At the PBE level, the (010) face of FeCoB in Pbcm (10.1-Å-thick slab) shows a work function of 3.87 eV.
According to PBEsol, a (10-10) slab of NiCu2Al3 (~7 Å thick ({211} of the parent cubic lattice), outermost Al replaced by Sn) has a work function of 4.41 eV.
According to PBE, the (110) face of full-Heusler VCo2Sn (4.3-Å-thick slab) has a work function of 4.54 eV.
At the LDA level, the (10-10) surface of NiFe in R-3m (3.6 Å film) shows a work function of 4.67 eV.
According to RPBE, the (311) face of Co in Fm-3m (13.8-Å-thick slab) has a work function of 4.31 eV. In experiments on Co (fcc, Fm-3m), the work function is 5 eV.
According to PBEsol, a neutral Mo monovacancy (next to 3 S and 3 Te) in a sheet of Mo4SeS3Te4 (36-atom supercell) (remark: doubtful) has a work function of 5.41 eV.
According to PBE, the (100) face of ZrRuNiSi2 in I-4m2 (7.7-Å-thick slab) has a work function of 4.49 eV.
According to rev-vdW-DF2, a two-dimensional (2D) nanosheet of FeNbO2Se2 in P2/m (2-layer) has a work function of 5.51 eV.
At the rev-vdW-DF2 level, the (001) surface of HfTa2C3 in I4/mmm (6.7 Å film) shows a work function of 3.76 eV.
At the LDA level, a sheet of CuC2N2S2 shows a work function of 5.71 eV.
At the LDA level, the (10-10) face of MnPdGe in P-62m (16.0-Å-thick slab) shows a work function of 4.80 eV.
According to PBE, a neutral I monovacancy in a sheet of Zn2PI (36-atom supercell) has a work function of 4.71 eV.
According to PBEsol, the (11-20) face of Al2CS in R3m (5.1-Å-thick slab) has a work function of 3.66 eV.
At the PBE level, the (110) face of FeCo2Zn in P4/mmm (6.1-Å-thick slab) shows a work function of 4.78 eV.
According to optB88-vdW, the (010) face of TaIrSi in Pnma (3.8-Å-thick slab) has a work function of 4.98 eV.
According to PBE, the (010) face of NbW in Cmmm (11.4-Å-thick slab) has a work function of 4.59 eV.